Simulation summary

one H2 molecule on free-standing graphene with a six-atom hole (one ring) whose 6 rim atoms each carry one H by transition-state theory on HSE06-D3(BJ) on r²SCAN+rVV10 geometries (remark: not checked against measurements; rough, by a factor of ten or more; no tunnelling) → log₁₀ of the per-pore translocation rate in s⁻¹ from gas at 25 °C and 1 bar -4.2, log₁₀ of the per-pore translocation rate in s⁻¹ from gas at 400 °C and 1 bar 2.0
one NO molecule on free-standing monolayer h-BN with a six-atom hole (one ring) whose 6 rim atoms each carry one H by transition-state theory on r²SCAN+rVV10 (remark: not checked against measurements; the molecule can also react with the sheet; rough, by a factor of ten or more; no tunnelling) → log₁₀ of the per-pore translocation rate in s⁻¹ from gas at 25 °C and 1 bar -14.3, base-10 logarithm of the per-pore translocation prefactor in s⁻¹ from the gas phase at 1 bar and 25 °C 4.5, log₁₀ of the per-pore translocation rate in s⁻¹ from gas at 400 °C and 1 bar -3.3, base-10 logarithm of the per-pore translocation prefactor in s⁻¹ from the gas phase at 1 bar and 400 °C 5.0
one Ar atom on free-standing graphene with a single C vacancy by transition-state theory on HSE06-D3(BJ) on r²SCAN+rVV10 geometries (remark: not checked against measurements; rough, by a factor of ten or more; no tunnelling) → log₁₀ of the per-pore translocation rate in s⁻¹ from gas at 25 °C and 1 bar -151.2, log₁₀ of the per-pore translocation rate in s⁻¹ from gas at 400 °C and 1 bar -63.7